Simulation summary

ordered GaAs0.75Sb0.25 in No. 38
functional: GGA-PBE
volume per atom: 25.5 Å3/atom

ordered AlSe0.75S0.25 in No. 156, +0.8% (0001) biaxial strain
functional: PBE+D3(BJ)
volume per atom: 24.0 Å3/atom

Nb3W3Co6Cu in No. 8
functional: PET-OMat-S (machine-learned potential)
volume per atom: 13.4 Å3/atom

Cd4Hg2SeS5 in No. 156, +3% (11-20) biaxial strain
functional: r²SCAN
strain-induced change in total energy: 12.47 meV atom⁻¹
mean in-plane stress σ_∥ (positive = tensile): 2.564 GPa